Formula	Space group	Method	Remark	Average DOS within approximately ±0.4 eV of the Fermi level [states/eV per atom]
NiMn	No. 123	LDA	doubtful	1.046